Simulation summary

At the ωB97M-V on a saddle from the learned potential OrbMol-v2 level, the gas-phase ligand-exchange reaction IrH3F3 + SiH4 → IrH4F2 + SiH3F (remark: not checked against measurements; DFT didn't confirm this saddle; a species has a lower, rearranged form; strong spin-orbit coupling is left out; a species is a high-lying quartet, not what would really form) shows a transition-state electronic energy relative to the separated reactants (quartet path, step 2 of 2) of -38.7 kJ/mol.
At the ωB97M-V on a saddle from the learned potential OrbMol-v2 level, the gas-phase protolysis Ru(acac)2(CO)2 + HCOOH → Ru(HCOO)(acac)(CO)2 + Hacac (Hacac: acetylacetone (enol), acac: acetylacetonate) (remark: not checked against measurements; DFT didn't confirm this saddle) shows a singlet TS electronic energy with respect to the isolated reactants of 16.1 kJ/mol.
At the r2SCAN-D4 on a saddle from the learned potential OrbMol-v2 level, the gas-phase protolysis Ru(CH3)Cp(CO)2 + HCOOH → Ru(HCOO)Cp(CO)2 + CH4 (remark: not checked against measurements; DFT didn't confirm this saddle) shows a ΔE_el(separated reactants → TS) for step 2 of 2 on the singlet potential energy surface of 101.7 kJ/mol.
At the PW6B95-D3(BJ) on a saddle from the learned potential OrbMol-v2 level, the gas-phase ligand exchange TiHF3 + AlH3 → TiH2F2 + AlH2F (remark: not checked against measurements; DFT didn't confirm this saddle) shows a ΔE_el(separated reactants → TS) for step 2 of 2 on the singlet potential energy surface of -104.8 kJ/mol.
According to r2SCAN-D4 on a saddle from the learned potential OrbMol-v2, the gas-phase protolysis NbH3Cp2 + N2H4 → NbH2(NH2NH)Cp2 + H2 (remark: not checked against measurements; DFT didn't confirm this saddle) has a singlet TS electronic energy with respect to the isolated reactants of 192.9 kJ/mol.
At the ωB97M-V on a saddle from the learned potential OrbMol-v2 level, the gas-phase ligand-exchange reaction TaBr5 + TiCl4 → TaBr4Cl + TiBrCl3 (remark: not checked against measurements; DFT didn't confirm this saddle) shows a ΔE_el(separated reactants → TS) for step 1 of 2 on the singlet potential energy surface of -21.1 kJ/mol.